DFT results

| Formula | Symmetry | Method | Result |
|---|---|---|---|
| tetragonal ordered NiGa0.8Al0.2 | P4/mmm, #123 | r²SCAN | product of resistivity and electron mean free path along the least favourable axis 8.24 ×10⁻¹⁶ Ω m² |
| rhombohedral Y8Sb3Te4S | R-3m, #166 | r2SCAN+rVV10 | product of resistivity and electron mean free path along the least favourable axis 32.7 ×10⁻¹⁶ Ω m² |
| orthorhombic CeIn2 | Imma, #74 | r²SCAN | product of resistivity and electron mean free path along the least favourable axis 33.5 ×10⁻¹⁶ Ω m²; spin polarisation of the current -6 % |
| orthorhombic ZrNiGe | Pnma, #62 | r²SCAN | product of resistivity and electron mean free path along the least favourable axis 145 ×10⁻¹⁶ Ω m² |